First-principles data

PBEsol on HSE06 geometries predicts that the Ge_Al–Mg_Al pair in sapphire (Al2O3) (charge -1, spin 1/2, about C3 symmetry, nucleus: Al with 6 O at 1.83 to 1.99 Å, 2.83 Å from the atom with the most spin, mean of 3 alike) (remark: this charge is never the stable one; the isotropic part lacks core polarization) has an isotropic ²⁷Al hyperfine coupling a of -3.43 MHz and an axial ²⁷Al hyperfine coupling b (A∥ = a + 2b) of 0.45 MHz.